First-principles data

Calculations on rock-salt GeSe with PET-OMat-S (machine-learned potential) yield a Hill-averaged shear modulus GH of 31.67 GPa, a Young's modulus (Voigt–Reuss–Hill average) of 78.01 GPa, an elastic tensor component C11 of 136.6 GPa, an elastic tensor component C12 of 4.38 GPa, an elastic tensor component C44 of 18.39 GPa and a Poisson's ratio from the Hill-averaged bulk and shear moduli of 0.232.
Calculations on HfZr₃O₈ [C222] with MACE-MPA-0 (machine-learned potential) yield a Hill-averaged shear modulus GH of 35.00 GPa, a Young's modulus (Voigt–Reuss–Hill average) of 97.72 GPa, a Poisson's ratio from the Hill-averaged bulk and shear moduli of 0.396, a polycrystalline longitudinal sound velocity of 6.120 km s⁻¹, a transverse acoustic velocity vT in polycrystalline form of 2.542 km s⁻¹ and a θD from elastic constants of 348.6 K.
With PET-MAD-S 1.6 (machine-learned potential), we obtain for CdZn₃Te₄ [P-43m] a Hill-averaged shear modulus GH of 20.14 GPa, a Young's modulus (Voigt–Reuss–Hill average) of 52.48 GPa, an elastic tensor component C11 of 61.46 GPa, an elastic tensor component C12 of 35.85 GPa and an elastic tensor component C44 of 27.29 GPa.
With AM05, we obtain for SnSi2O6 [C2] a Hill-averaged shear modulus GH of 21.93 GPa and a Young's modulus (Voigt–Reuss–Hill average) of 54.66 GPa.
With SevenNet-l3i5 (machine-learned potential), we obtain for Ag₃Bi [Pm-3m] a Hill-averaged shear modulus GH of 9.05 GPa, a Young's modulus (Voigt–Reuss–Hill average) of 25.91 GPa, an elastic tensor component C11 of 77.22 GPa, an elastic tensor component C12 of 56.80 GPa, an elastic tensor component C44 of 8.34 GPa and a Poisson's ratio from the Hill-averaged bulk and shear moduli of 0.432.
Calculations on Ge₇Si₃ [R3m] with PET-OMat-S (machine-learned potential) yield a Hill-averaged shear modulus GH of 48.78 GPa and a Young's modulus (Voigt–Reuss–Hill average) of 117.2 GPa.
With PET-OMat-S (machine-learned potential), we obtain for MgCu2-type ScAl₂ a Hill-averaged shear modulus GH of 71.88 GPa, a Young's modulus (Voigt–Reuss–Hill average) of 169.3 GPa, an elastic tensor component C11 of 186.9 GPa, an elastic tensor component C12 of 37.96 GPa, an elastic tensor component C44 of 70.21 GPa and a Poisson's ratio from the Hill-averaged bulk and shear moduli of 0.178.
Calculations on Ge₄C [I-4m2] with PET-MAD-S 1.6 (machine-learned potential) yield a Hill-averaged shear modulus GH of 58.59 GPa, a Young's modulus (Voigt–Reuss–Hill average) of 146.6 GPa, an elastic tensor component C11 of 182.8 GPa, an elastic tensor component C12 of 41.10 GPa, an elastic tensor component C13 of 69.12 GPa and an elastic tensor component C33 of 159.7 GPa.